hydrogenated amorphous silicon carbide (SiC:H) with 42% H (modelled as Si40C44H60), reaction Si-Si + H2S → Si-SH + H-Si of one molecule with one Si-Si bond, at one 2.39 Å bond picked for a low product, with the attacked Si bonded to 2 C and 2 Si, and the leaving Si to 1 H, 2 C and 1 Si at angles of 98°, 116° and 116° to the bond, in the product by r²SCAN+rVV10 (remark: the glass is a bond-switching model) => distance from the attacked Si to the leaving Si 3.61 Å, distance from the attacked Si to the molecule's S 2.17 Å, distance from the molecule's S to the transferred H 2.56 Å, distance from the leaving Si to the transferred H 1.47 Å